Task: estimate the LDA result for trigonal AlPbCsCl6 [#149].
Answer: formation energy -1.70 eV/atom